Computed values

C in place of Si at the interface of CoSi2(111) on Si(111), type A, 0.65×10¹⁴ per cm² by r²SCAN (remark: another sort of site lies lower; an idealized interface; this method failed its lab check) → ΔΦBn (doped − undoped) 0.00 eV
F_i at the Ti(0001)/4H-SiC(0001) interface, 0.76·10¹⁴ at./cm² by r²SCAN (remark: an idealized interface; this method failed its lab check on Si and Ge) → ΔΦBn (doped − undoped) 0.01 eV
interstitial F at the TiN(001)/Si(001) interface, 1.35·10¹⁴ at./cm² by HSE (remark: a coarse k-mesh; an idealized interface; the same calculation in r2SCAN failed its lab check) → ΔΦBn (doped − undoped) 0.04 eV
TiN contact, (111) face, on the (0001) face of 4H-SiC, with arsenic on silicon sites at the interface, 3.05·10¹⁴ at./cm² by r²SCAN (remark: carriers limit the shift; a lone dopant may differ; an idealized interface; this method failed its lab check on Si and Ge) → ΔΦBn (doped − undoped) -1.34 eV
interstitial H at the Pt(110)/β-Ga2O3(100) interface, 1.89·10¹⁴ at./cm² by HSE (remark: a lone dopant may differ; an idealized interface; the same calculation in r2SCAN failed its lab check on Si and Ge) → ΔΦBn (doped − undoped) -0.34 eV
Si in place of Ga at the interface of Pt(001) on GaAs(001), 1.56×10¹⁴ per cm² by HSE (remark: a coarse k-mesh; a lone dopant may differ; an idealized interface; the same calculation in r2SCAN failed its lab check on Si and Ge) → ΔΦBn (doped − undoped) -0.06 eV
molybdenum substitution for cobalt at the seven-fold CoSi2(001)/Si(001) interface, 1.69·10¹⁴ at./cm² by r²SCAN (remark: another sort of site lies lower; a lone dopant may differ; an idealized interface; this method failed its lab check) → ΔΦBn (doped − undoped) -0.09 eV
O substituting for N at the Pt(311)/GaN(10-10) interface, 2.02·10¹⁴ at./cm² by r²SCAN (remark: a lone dopant may differ; an idealized interface; this method failed its lab check on Si and Ge) → ΔΦBn (doped − undoped) -0.52 eV
Pt in place of Ti at the interface of C49-TiSi2(010) on Si(001), 0.84×10¹⁴ per cm² by r²SCAN (remark: another sort of site lies lower; an idealized interface; this method failed its lab check) → ΔΦBn (doped − undoped) 0.13 eV
germanium impurity on the gallium site at the Al(001)/GaAs(001) interface, arsenic-terminated, 1.56·10¹⁴ at./cm² by r²SCAN (remark: the Fermi level reaches a band edge; an idealized interface; this method failed its lab check on Si and Ge) → ΔΦBn (doped − undoped) -0.43 eV
TiC contact, (111) face, on the (0001) face of 4H-SiC, with arsenic on silicon sites at the interface, 3.05·10¹⁴ at./cm² by r²SCAN (remark: a lone dopant may differ; an idealized interface; this method failed its lab check on Si and Ge) → ΔΦBn (doped − undoped) -0.23 eV
P in place of Ge at the interface of NiGe(010) on Ge(001), 1.55×10¹⁴ per cm² by HSE (remark: a coarse k-mesh; a lone dopant may differ; an idealized interface; the same calculation in r2SCAN failed its lab check) → ΔΦBn (doped − undoped) -0.01 eV